Sc4PdCu2Ga (space group R-3m), (10-10) surface, 6.6 Å film by DFT (r2SCAN) → γ_surf 1.52 J/m2
Zn2HfO4 (space group Pbam), (010) surface, 9.6 Å film by r2SCAN+rVV10 (remark: doubtful: it includes the strain energy of another functional's geometry) → γ_surf 0.73 J/m2
BiAg5Te6 (space group C2/m), (010) facet, d_slab = 12.4 Å by r2SCAN+SOC (remark: doubtful: it includes the strain energy of another functional's geometry) → γ_surf 0.41 J/m2
HgNaPS4 (space group I-4), (100) facet, d_slab = 9.5 Å by HISS (remark: doubtful: it includes the strain energy of another functional's geometry) → γ_surf 0.12 J/m2
Mg3S2Se (space group Cc), (010) facet, d_slab = 18.3 Å by DFT (r2SCAN) → γ_surf 0.61 J/m2
AlZnLa (space group Imm2), (100) facet, d_slab = 6.9 Å by DFT (PBEsol) → γ_surf 1.20 J/m2
CaH2F4 (space group Fddd), (010) facet, d_slab = 5.0 Å by DFT (r2SCAN) → γ_surf 0.44 J/m2
InGaAlP3 (space group Cmc21), (110) surface, 7.7 Å film by DFT (PBEsol) → γ_surf 0.74 J/m2